Simulation summary

According to LAK on r2SCAN geometries, an O atom (neighbours Ga at 1.85 Å (which has 4 O), Ga at 1.86 Å (3 O), Zn at 1.89 Å (4 O); 3.05 Å from the defect) at an O vacancy holding one H (charge 0; as H on metal; the missing O was bonded to 2 Ga and 2 Zn; nearest metals Zn at 1.8 Å, Zn at 2.2 Å, Ga at 2.7 Å, Ga at 3.1 Å and Ga at 3.4 Å) in amorphous mixed oxide of indium, gallium and zinc in the atomic proportions 1:3:6 (remark: a learned potential made the glass; this form is never the stable one in HSE06) has a s-orbital spin population in the atom's PAW sphere of 0.009 electrons and a p-orbital spin population in the atom's PAW sphere of 0.062 electrons.